First-principles data

Formula; System; Method; Remark; Result
Ni(CO)2 adsorbed on Al/Ni-terminated NiAl(110) precovered with 5.3 Al(CH3) per nm²; 0.94 nm² cell; optB88-vdW//rev-vdW-DF2; the same calculation in rev-vdW-DF2 missed its lab check on clean surfaces; "E_f (vs. Ni(s), CH₄(g), H₂O(g), H₂(g)) 2.32 eV; ΔΔE_ads vs. clean surface (positive = weaker binding) -0.54 eV"
Ni(CH3N(CH3)CH2C(CH3)O) adsorbed on Ni-terminated δ-Ni2Si(100) (axes b < a < c); -; RPBE//rev-vdW-DF2; the same calculation in rev-vdW-DF2 missed its lab check; formation energy w.r.t. Ni(s) + CH₄(g) + H₂O(g) + NH₃(g) + H₂(g) 5.74 eV
COOH coadsorbed with EtCp on Ru(0001) (EtCp preadsorbed at 1.3 nm⁻²); surface cell area 1.59 nm²; r²SCAN+rVV10//rev-vdW-DF2; the same calculation in rev-vdW-DF2 missed its lab check on clean surfaces; energy of formation from H₂O(g), CH₄(g) and H₂(g) 0.95 eV
Ir(cyclo[CCHCHCHCH])(cod) adsorbed on Ir(111); cod: 1,5-cyclooctadiene; optB88-vdW//rev-vdW-DF2; the same calculation in rev-vdW-DF2 missed its lab check; formation energy with Ir(s), CH₄(g) and H₂(g) as reference states 10.86 eV
Ti(N(CH3)2)2 adsorbed on Al-terminated γ-TiAl(110); -; rev-vdW-DF2; this method missed its lab check; E_f (vs. Ti(s), CH₄(g), NH₃(g), H₂(g)) 1.10 eV
Ti(CH3CH(CH3)O)2 adsorbed on Si-terminated C54-TiSi2(111); -; rev-vdW-DF2; this method missed its lab check; E_f (vs. Ti(s), CH₄(g), H₂O(g), H₂(g)) 0.75 eV
N occupying the oxygen site in amorphous 4:2:3 In-Ga-Zn oxide; O site coordinated by one Ga (1.82 Å), two Zn (1.97, 2.02 Å) and one In (2.26 Å) in the pristine host, Fermi level at CBM, relative to ½N₂ and ½O₂; DD-PBE0; "a learned potential made the glass; not checked against measurements, and a related check on crystals missed; a single hole may be bound too weakly; one site in one model"; energy required to form the defect in charge state 0 5.17 eV
interstitial H near the interface of amorphous HfO2 on amorphous SiO2; 5.5 Å into the amorphous HfO2 from interface 2, bonded to 1 O at charge +2, bonded to 3 Hf at charge -1, Fermi level at the VBM of amorphous HfO2, against H2 molecules; DFT-r2SCAN; "one site in one model; a charge may be bound only by the small cell; not checked against measurements"; formation energy of the +2 charge state -1.94 eV
MoO2(NH3)Cl adsorbed on Mo/N-terminated β-Mo2N(001); -; optB88-vdW//rev-vdW-DF2; "the same calculation in rev-vdW-DF2 missed its lab check; some starts fell apart, so it may be short-lived"; formation energy w.r.t. Mo(s) + HCl(g) + NH₃(g) + H₂O(g) + H₂(g) -5.19 eV
RuF on the Ru/Si-terminated CsCl-type RuSi(110) surface; -; RPBE//rev-vdW-DF2; the same calculation in rev-vdW-DF2 missed its lab check; formation energy with Ru(s), HF(g) and H₂(g) as reference states 0.85 eV
amorphous In-Zn-O (In:Zn = 5:1) containing one interstitial O₂ molecule; at a site beside a void where it rests at charge 0 as a triplet O2 molecule, with O bonded to In at 2.64 Å, and O bonded to In at 2.47 Å, Fermi level at the conduction band minimum, against O2 gas; HISS; "a learned potential made the glass; not checked against measurements, and a related check on crystals missed; without dispersion; one site in one model"; "energy required to form the defect in charge state 0 0.86 eV; energy required to form the defect in charge state -1 -0.25 eV"
interstitial O near the interface of SiO2 on Si(001) under 1.5% biaxial compression; 6.0 Å into the amorphous SiO2 from interface 1, bonded to 2 Si at charge 0, bonded to 2 Si at charge -2, Fermi level at the VBM of Si, against O2 molecules; DFT-HSE06; "one site in one model; probably a metastable form; not checked against measurements"; formation energy of the -1 charge state 1.86 eV
SiN(C(CH₃)(NCH₃))(CH₃)* on Co(0001); -; rev-vdW-DF2; this method missed its lab check; formation energy referenced to gas-phase CH₄, NH₃, SiH₄ and H₂ 2.58 eV
Si-terminated IrSi(011) slab (axes b < a < c) carrying adsorbed SiF₂I; -; r²SCAN+rVV10//rev-vdW-DF2; "the same calculation in rev-vdW-DF2 missed its lab check; some starts fell apart, so it may be short-lived"; formation energy referenced to gas-phase HF, SiH₄, HI and H₂ -5.23 eV
N vacancy close to the interface between SiO₂ and the underlying Si₃N₄; 5.8 Å from interface 1 on the amorphous Si₃N₄ side, bonded to 3 Si atoms, EF at the valence-band top of amorphous Si₃N₄, relative to molecular N₂; HISS; "one site in one model; includes a wider rearrangement of the stack; probably a metastable form; not checked against measurements"; formation energy of the -2 charge state 11.31 eV
CN* on Al-terminated θ-CuAl₂(001); -; optB88-vdW//rev-vdW-DF2; "the same calculation in rev-vdW-DF2 missed its lab check; the surface itself rearranges"; energy of formation from CH₄(g), NH₃(g) and H₂(g) 1.91 eV
N on O's site in amorphous In-Ga-Zn oxide (In:Ga:Zn = 1:3:2); at an O site originally bonded to Ga at 1.86 Å, Ga at 1.87 Å, Ga at 2.19 Å, In at 2.30 Å, Fermi level at the conduction band minimum, against ½N2 and ½O2; DFT-r2SCAN; "a learned potential made the glass; not checked against measurements, and a related check on crystals missed; a single hole may be bound too weakly; one site in one model"; energy required to form the defect in charge state 0 4.84 eV
adsorbed SiH₃SiH on the Si-terminated (011) surface of MnP-type RhSi (axis convention b < a < c); -; r²SCAN+rVV10//rev-vdW-DF2; "the same calculation in rev-vdW-DF2 missed its lab check; some starts fell apart, so it may be short-lived"; E_f (vs. SiH₄(g), H₂(g)) -1.44 eV
O_i point defect near the interface of a-Al₂O₃ on a-InGaZn₄O₇; depth of 5.4 Å in amorphous Al₂O₃ from interface 2, 1 O neighbor(s) in charge state +2, 4 Al neighbor(s) in charge state -2, EF = E_VBM of a-InGaZn₄O₇, referenced to molecular O₂; DFT-HSE06; "one site in one model; not checked against measurements"; "formation energy of the +2 charge state -0.93 eV; formation energy of the +1 charge state -0.01 eV"
CH3N(CH2)CH2CHN(CH2)CH3 adsorbed on Co/Si-terminated CoSi(100); -; rev-vdW-DF2; this method missed its lab check; energy of formation from CH₄(g), NH₃(g) and H₂(g) 5.20 eV
CH₃CH₂C(O)CHCHC/Rh(211) adsorption system; -; rev-vdW-DF2; this method missed its lab check; energy of formation from CH₄(g), H₂O(g) and H₂(g) 4.55 eV
a-In-Ga-O (In:Ga = 3:1) containing an O_i defect; at a site where it rests at charge 0 as a peroxide ion, with O bonded to In at 2.11 Å, In at 2.13 Å, and O bonded to In at 2.12 Å, Ga at 2.14 Å, Fermi level at the conduction band minimum, against ½O2; HSE06 (relaxed in HSE06); "a learned potential made the glass; not checked against measurements, and a related check on crystals missed; one site in one model"; "energy required to form the defect in charge state -1 0.97 eV; energy required to form the defect in charge state -2 -0.23 eV"
interstitial O₂ in a-InGaZnO with In:Ga:Zn = 3:1:1; at a site next to a void, relaxing in charge state 0 to triplet O₂ with one O not bonded to any metal and the other bonded to In at 2.61 Å, Fermi level at the CBM, relative to O₂ gas; HISS; "a learned potential made the glass; not checked against measurements, and a related check on crystals missed; without dispersion; one site in one model"; "energy required to form the defect in charge state 0 1.13 eV; energy required to form the defect in charge state -1 0.28 eV; energy required to form the defect in charge state -2 0.04 eV"
CH3C(O)CHC(CH2)O adsorbed on Si-terminated NiSi2(111); -; r²SCAN+rVV10//rev-vdW-DF2; the same calculation in rev-vdW-DF2 missed its lab check; energy of formation from CH₄(g), H₂O(g) and H₂(g) 4.90 eV